Relaxed structures from a DFT study of the reaction MoCl5* → MoCl4* + Cl* on Si-terminated tetragonal MoSi2(112) precovered with 4.8 Cl per nm²

They can include metastable forms and reference structures, such as a clean host or a free molecule. Learned potentials proposed many of the starting structures, and made any amorphous part.

A slab (Cl6Mo24Si60), relaxed in rev-vdW-DF2 with the first 48 atoms held:
90
Lattice="12.8556 0 0 -3.222 9.6417 0 0 0 25" pbc="T T F"
Si 3.178 3.18 6
Si 9.606 3.18 6
Si -0.039 6.394 6
Si 6.389 6.394 6
Si 3.172 9.608 6
Si 9.6 9.608 6
Si 5.609 2.397 6.673
Si 12.036 2.397 6.673
Si 2.392 5.611 6.673
Si 8.82 5.611 6.673
Si -0.825 8.825 6.673
Si 5.603 8.825 6.673
Mo 1.581 1.583 7.321
Mo 8.009 1.583 7.321
Mo 4.793 4.797 7.321
Mo 11.22 4.797 7.321
Mo 1.576 8.011 7.321
Mo 8.004 8.011 7.321
Si 3.982 0.769 7.968
Si 10.41 0.769 7.968
Si 0.765 3.983 7.968
Si 7.193 3.983 7.968
Si 3.977 7.197 7.968
Si 10.404 7.197 7.968
Si 3.196 3.199 8.641
Si 9.624 3.199 8.641
Si -0.02 6.413 8.641
Si 6.407 6.413 8.641
Si 3.191 9.627 8.641
Si 9.619 9.627 8.641
Mo 5.597 2.385 9.289
Mo 12.024 2.385 9.289
Mo 2.38 5.599 9.289
Mo 8.808 5.599 9.289
Mo -0.836 8.813 9.289
Mo 5.591 8.813 9.289
Si 1.57 1.571 9.937
Si 7.997 1.571 9.937
Si 4.781 4.785 9.937
Si 11.209 4.785 9.937
Si 1.564 7.999 9.937
Si 7.992 7.999 9.937
Si 4 0.787 10.609
Si 10.428 0.787 10.609
Si 0.784 4.001 10.609
Si 7.212 4.001 10.609
Si 3.995 7.215 10.609
Si 10.423 7.215 10.609
Mo 3.206 3.19 11.251
Mo 9.616 3.197 11.254
Mo -0.027 6.404 11.254
Mo 6.406 6.4 11.281
Mo 3.189 9.633 11.263
Mo 9.616 9.617 11.257
Si -0.824 8.823 11.844
Si 5.612 2.4 11.858
Si 12.008 2.388 11.882
Si 2.411 5.609 11.852
Si 8.749 5.658 11.861
Si 5.621 8.838 11.874
Si 8.03 1.62 12.633
Si -1.48 4.751 12.556
Si 1.578 1.574 12.725
Si 4.787 4.777 12.752
Si 1.572 7.995 12.755
Si 8.023 8.024 12.79
Mo 0.831 3.995 13.127
Mo 3.975 7.223 13.107
Mo 4.01 0.786 13.161
Mo 10.43 0.818 13.162
Mo 7.216 3.945 13.209
Mo -2.391 7.228 13.155
Si 3.185 3.166 13.835
Si 6.259 6.658 13.832
Si 3.192 9.593 13.834
Si 0.004 6.337 13.856
Si 9.605 9.578 13.852
Si 9.533 5.04 14.032
Si -0.73 8.804 14.302
Si -0.574 2.299 14.473
Si 5.635 2.338 14.473
Si 9.329 2.731 14.463
Si 2.471 5.642 14.459
Si 5.539 9.002 14.531
Cl 6.909 5.327 15.423
Cl 8.96 2.63 16.526
Cl 2.507 5.638 16.549
Cl -0.41 2.314 16.557
Cl 5.449 2.364 16.552
Cl 5.556 8.723 16.606
